substitutional C on the Si site with added F near the SiO₂/4H-SiC{0001} interface (5.8 Å into the 4H-SiC from interface 1, the Si face, (0001), of 4H-SiC against SiO2) was studied in HISS (remark: one site in one model; includes a wider rearrangement of the stack; not checked against measurements), where its binding energy (positive if bound) relative to a free F atom (Fermi level at the VBM of 4H-SiC) equals 3.79 eV.